| Compound | Space group | Theory | Formation energy [eV/atom] |
|---|---|---|---|
| Na2Bi2O2SSe | Cm | SevenNet-0 (machine-learned potential) | -0.96 |